Computed values

Task: estimate the ωB97M-V/C-PCM//B3LYP-D4 result for the Si-Si bond of the silicon cluster model SiF$_{3}$-SiF$_{3}$ undergoing oxidation by HO$_{2}$⁻ in aqueous solution (1 M etchant, 3 extra explicit solvent waters, competing path to the lowest found, oxidation in multiple steps) (remark: this method missed its lab check).
Answer: Gibbs energy barrier at 25 °C (largest rise from the reactants or any minimum reached first) 34.3 kJ/mol

Q: What does DLPNO-CCSD(T)/CBS//B3LYP-D4 plus ωB97M-V/SMD solvation give for water attack on cluster-modeled SiO$_{2}$ (SiF$_{3}$-OSi(OH)$_{3}$) with Si-O bond rupture in aqueous solution (no explicit water beyond the model, etchant concentration 1 mol·L⁻¹, associative mechanism) (remark: this method missed its lab check)?
A: The Gibbs energy barrier at 25 °C (largest rise from the reactants or any minimum reached first) is 128.4 kJ/mol and the log10 of the Eyring rate per bond in s⁻¹ (25 °C, in pure water) is -9.7.

Task: estimate the LC-ωPBE-D3(BJ)/SMD//B3LYP-D4 result for the Si etch reaction in which HF(aq) and H$_{3}$O⁺(aq) cleave the Si-Si bond of the model cluster SiH$_{2}$F-SiH$_{3}$ (direct mechanism without adduct formation, not the lowest-energy route found, 3 extra explicit waters, 1 mol L⁻¹ pre-associated etchant) (remark: this method missed its lab check).
Answer: Gibbs energy barrier at 25 °C (largest rise from the reactants or any minimum reached first) 135.3 kJ/mol

Q: What does ωB97M-V/SMD//B3LYP-D4 give for Si nitride Si-N scission by H$_{3}$PO$_{4}$ (Si(NH$_{2}$)$_{3}$-NH$_{2}$ cluster, aqueous phase) (without additional explicit water molecules, etchant 1 mol L⁻¹, associative route other than the lowest path found) (remark: this method missed its lab check; ωB97M-V's Si-N barriers are far below those from measured etch rates)?
A: The Gibbs energy barrier at 25 °C (largest rise from the reactants or any minimum reached first) is 33.2 kJ/mol.

Q: What does r²SCAN-D4/SMD//B3LYP-D4 give for NH$_{2}$O⁻ attack on Si(OSiH$_{3}$)$_{2}$(SiH$_{3}$)–H (molecular model of native silicon oxide) in water with rupture of the Si–H bond (with 3 extra explicit water molecules and 1 M etchant, via an associative route other than the lowest route identified) (remark: this method missed its lab check; rough, as a constrained structure stands in for a saddle)?
A: The Gibbs energy barrier at 25 °C (largest rise from the reactants or any minimum reached first) is 50.9 kJ/mol.

Task: estimate the ωB97M-V/SMD//B3LYP-D4 result for HF attack on a Ti(OH)$_{3}$-OTi(OH)$_{3}$ cluster representing TiO$_{2}$ with Ti–O bond rupture in aqueous medium (etchant at 1 mol/L, no additional explicit waters, path with prior binding of the new group to the metal) (remark: this method missed its lab check; the metal has fewer neighbors than in many solids, so may react far more easily than its film; the metal may hold too few waters; ωB97M-V's barriers on metals are below measured ones; forms with a further bridge, which can be much lower, were left out).
Answer: Gibbs energy barrier at 25 °C (largest rise from the reactants or any minimum reached first) 70.4 kJ/mol and log10 of the Eyring rate per bond in s⁻¹ (25 °C, 1 mol/L of etchant) 0.5

Task: estimate the r²SCAN-D4/SMD//B3LYP-D4 result for Si–O bond cleavage in Si(OH)$_{3}$-OTi(OH)$_{3}$ (titanium silicate cluster model) by HF$_{2}$⁻ in aqueous solution (extra explicit waters: 3, etchant: 1 M, mechanism: associative) (remark: this method missed its lab check; the metal has fewer neighbors than in many solids, so may react far more easily than its film; the metal may hold too few waters; forms with a further bridge, which can be much lower, were left out).
Answer: Gibbs energy barrier at 25 °C (largest rise from the reactants or any minimum reached first) 39.8 kJ/mol and log10 of the Eyring rate per bond in s⁻¹ (25 °C, 1 mol/L of etchant) 5.8

Q: What does ωB97M-V/C-PCM//B3LYP-D4 give for the Ga-N hydrolysis step in acidic wet etching of GaN (modeled by the GaCl$_{2}$(H$_{2}$O)-NHGa(OH)$_{2}$(H$_{2}$O) cluster) with aqueous H$_{3}$O⁺ (3 more waters included explicitly, 1 mol dm⁻³ etchant, proceeds by hydrolysis) (remark: this method missed its lab check; the metal has fewer neighbors than in many solids, so may react far more easily than its film; the metal may hold too few waters; ωB97M-V's barriers on metals are below measured ones; forms with a further bridge, which can be much lower, were left out)?
A: The Gibbs energy barrier at 25 °C (largest rise from the reactants or any minimum reached first) is 69.5 kJ/mol and the log10 of the Eyring rate per bond in s⁻¹ (25 °C, 1 mol/L of etchant) is 0.6.

Task: estimate the LC-ωPBE-D3(BJ)/SMD//B3LYP-D4 result for water attack on cluster-modeled TiO$_{2}$ (Ti(OH)$_{3}$-OTi(OH)$_{3}$) with Ti-O bond rupture in aqueous solution (2 extra explicit H2O, pure water, hydrolysis reaction) (remark: this method missed its lab check; the metal has fewer neighbors than in many solids, so may react far more easily than its film; the metal may hold too few waters; ωB97M-V's barriers on metals are below measured ones; forms with a further bridge, which can be much lower, were left out).
Answer: Gibbs energy barrier at 25 °C (largest rise from the reactants or any minimum reached first) 49.4 kJ/mol and log10 of the Eyring rate per bond in s⁻¹ (25 °C, in pure water) 4.1

Q: What does ωB97M-V/SMD//B3LYP-D4 give for the aqueous cleavage of the Ti-O bond of Ti(OH)3-OTi(OH)3 (a cluster model of TiO2) by NH2OH (by its O) (3 further explicit waters, etchant at 1 mol/L, a path on which the metal first binds the new group) (remark: this method missed its lab check; the metal has fewer neighbors than in many solids, so may react far more easily than its film; the metal may hold too few waters; ωB97M-V's barriers on metals are below measured ones; forms with a further bridge, which can be much lower, were left out)?
A: The Gibbs energy barrier at 25 °C (largest rise from the reactants or any minimum reached first) is 40.7 kJ/mol and the log10 of the Eyring rate per bond in s⁻¹ (25 °C, 1 mol/L of etchant) is 5.7.

Q: What does LC-ωPBE-D3(BJ)/SMD//B3LYP-D4 give for the aqueous oxidation of the Ge-H bond of GeH2(SiH3)-H (a cluster model of SiGe) by H2O2 with HCl (3 further explicit waters, etchant at 1 mol/L, its parts already together, one-step oxidation) (remark: this method missed its lab check; B3LYP-D4 and ωB97M-V disagree, so the saddle may be misplaced; ωB97M-V's barriers for Ge and SiGe are far above those from measured etch rates)?
A: The Gibbs energy barrier at 25 °C (largest rise from the reactants or any minimum reached first) is 149.8 kJ/mol and the log10 of the Eyring rate per bond in s⁻¹ (25 °C, 1 mol/L of preassociated etchant) is -13.5.

Task: estimate the LC-ωPBE-D3(BJ)/SMD//B3LYP-D4 result for attack by two HF(aq) on the SiN_x model cluster Si(NH$_{2}$)F$_{2}$-NHSiH$_{3}$ with rupture of the Si–N bond (microsolvated by 3 additional H2O, c(preassociated etchant) = 1 mol/L, associative path) (remark: this method missed its lab check; probably overstates the barrier, as another protonated group would leave first; rough, as its top isn't a saddle; ωB97M-V's Si-N barriers are far below those from measured etch rates).
Answer: Gibbs energy barrier at 25 °C (largest rise from the reactants or any minimum reached first) 54.2 kJ/mol and log10 of the Eyring rate per bond in s⁻¹ (25 °C, 1 mol/L of preassociated etchant) 3.3

Task: estimate the ωB97M-V/C-PCM//B3LYP-D4 result for the aqueous cleavage of the Si-H bond of SiH2(CH3)-H (a cluster model of hydrogen-rich SiC or SiCO) by OH⁻ (3 further explicit waters, etchant at 1 mol/L, an alternative to the lowest path found, associative path) (remark: this method missed its lab check).
Answer: Gibbs energy barrier at 25 °C (largest rise from the reactants or any minimum reached first) 77.3 kJ/mol

Task: estimate the LC-ωPBE-D3(BJ)/SMD//B3LYP-D4 result for the aqueous-phase scission of the Si-O linkage by F⁻ in the Si(CH$_{3}$)(OH)$_{2}$-OSiH$_{3}$ cluster representing a low-κ organosilicate dielectric (extra explicit waters: 2, etchant: 1 M, mechanism: associative) (remark: this method missed its lab check).
Answer: Gibbs energy barrier at 25 °C (largest rise from the reactants or any minimum reached first) 57.7 kJ/mol and log10 of the Eyring rate per bond in s⁻¹ (25 °C, 1 mol/L of etchant) 2.7

Q: What does ωB97M-V/SMD//B3LYP-D4 give for the Si-H cleavage reaction between the F⁻ anion and silicon in aqueous media (cluster model: Si(SiH$_{3}$)$_{3}$-H) (6 additional explicit water molecules, 1 M etchant, direct pathway without an adduct, not the lowest path found) (remark: this method missed its lab check)?
A: The Gibbs energy barrier at 25 °C (largest rise from the reactants or any minimum reached first) is 120.9 kJ/mol.

Task: estimate the ωB97M-V/C-PCM//B3LYP-D4 result for the aqueous Sn(OH)F$_{2}$-OSn(OH)$_{3}$ + HF + H$_{3}$O⁺ reaction (Sn–O cleavage, SnO$_{2}$ cluster model) (1 M pre-complexed etchant, +3 explicit H2O, new metal-ligand bond forms first) (remark: this method missed its lab check; the metal has fewer neighbors than in many solids, so may react far more easily than its film; the metal may hold too few waters; ωB97M-V's barriers on metals are below measured ones; forms with a further bridge, which can be much lower, were left out).
Answer: Gibbs energy barrier at 25 °C (largest rise from the reactants or any minimum reached first) 60.6 kJ/mol and log10 of the Eyring rate per bond in s⁻¹ (25 °C, 1 mol/L of preassociated etchant) 2.2

Q: What does ωB97M-V/C-PCM//B3LYP-D4 give for the aqueous H$_{3}$PO$_{4}$ etch reaction that breaks the In-O bond of [In(OH)$_{3}$-OSi(OH)$_{3}$]⁻ (In-silicate model cluster) (pathway other than the lowest located, new ligand first coordinates at the metal center, 3 additional waters treated explicitly, 1 molar etchant) (remark: this method missed its lab check; a structure keeps a stray imaginary mode; the metal has fewer neighbors than in many solids, so may react far more easily than its film; the metal may hold too few waters; ωB97M-V's barriers on metals are below measured ones; forms with a further bridge, which can be much lower, were left out)?
A: The Gibbs energy barrier at 25 °C (largest rise from the reactants or any minimum reached first) is 46.1 kJ/mol.

Q: What does LC-ωPBE-D3(BJ)/SMD//B3LYP-D4 give for the aqueous cleavage of the B-O bond of B(OH)2-OSi(OH)3 (a cluster model of borosilicate glass) by water (4 further explicit waters, in pure water, an alternative to the lowest path found, associative path) (remark: this method missed its lab check)?
A: The Gibbs energy barrier at 25 °C (largest rise from the reactants or any minimum reached first) is 55.4 kJ/mol.

Q: What does ωB97M-V/C-PCM//B3LYP-D4 give for silicon–silicon bond cleavage of Si(OH)$_{3}$–SiH$_{2}$CH$_{3}$ by HF$_{2}$⁻ in water, modelling carbon-doped silicon (extra explicit waters: 3, etchant: 1 M, mechanism: associative) (remark: this method missed its lab check)?
A: The Gibbs energy barrier at 25 °C (largest rise from the reactants or any minimum reached first) is 83.9 kJ/mol and the log10 of the Eyring rate per bond in s⁻¹ (25 °C, 1 mol/L of etchant) is -1.9.

Task: estimate the r²SCAN-D4/SMD//B3LYP-D4 result for aqueous Ge-Si scission with HF$_{2}$⁻ as the etching species (GeH$_{2}$(SiH$_{3}$)-SiH$_{3}$ cluster for SiGe) (1 further explicit water, etchant at 1 mol/L, direct path with no adduct) (remark: this method missed its lab check; with so few waters the barrier may be far off; ωB97M-V's barriers for Ge and SiGe are far above those from measured etch rates).
Answer: Gibbs energy barrier at 25 °C (largest rise from the reactants or any minimum reached first) 152.8 kJ/mol and log10 of the Eyring rate per bond in s⁻¹ (25 °C, 1 mol/L of etchant) -14.0

Task: estimate the ωB97M-V/C-PCM//B3LYP-D4 result for the aqueous cleavage of the Si-Si bond of SiF3-SiH2PH2 (a cluster model of phosphorus-doped silicon) by F⁻ (3 further explicit waters, etchant at 1 mol/L, an alternative to the lowest path found, associative path) (remark: this method missed its lab check; rough, as a constrained structure stands in for a saddle).
Answer: Gibbs energy barrier at 25 °C (largest rise from the reactants or any minimum reached first) 68.4 kJ/mol

Q: What does DLPNO-CCSD(T)/CBS//B3LYP-D4 plus ωB97M-V/SMD solvation give for water-induced Si–Si bond scission in the SiF$_{3}$-SiH$_{2}$SiH$_{3}$ cluster model of silicon in aqueous solution (3 additional explicit water molecules, pure water, associative mechanism) (remark: this method missed its lab check)?
A: The Gibbs energy barrier at 25 °C (largest rise from the reactants or any minimum reached first) is 101.1 kJ/mol and the log10 of the Eyring rate per bond in s⁻¹ (25 °C, in pure water) is -4.9.

Q: What does ωB97M-V/C-PCM//B3LYP-D4 give for the SiH$_{2}$-Si + HF reaction in water (Si–Si cleavage, (100)-like edge of the H-capped Si10 cage) (extra explicit waters: 3, etchant: 1 M, mechanism: associative) (remark: this method missed its lab check; rough, as its top isn't a saddle)?
A: The Gibbs energy barrier at 25 °C (largest rise from the reactants or any minimum reached first) is 116.4 kJ/mol and the log10 of the Eyring rate per bond in s⁻¹ (25 °C, 1 mol/L of etchant) is -7.6.

Q: What does r²SCAN-D4/SMD//B3LYP-D4 give for the aqueous cleavage of the Si-O bond of SiF3-OAl(OH)3⁻ (a cluster model of a silicate of Al) by water (3 additional explicit water molecules, pure water, associative mechanism) (remark: this method missed its lab check; the metal has fewer neighbors than in many solids, so may react far more easily than its film; the metal may hold too few waters; forms with a further bridge, which can be much lower, were left out)?
A: The Gibbs energy barrier at 25 °C (largest rise from the reactants or any minimum reached first) is 43.0 kJ/mol and the log10 of the Eyring rate per bond in s⁻¹ (25 °C, in pure water) is 5.3.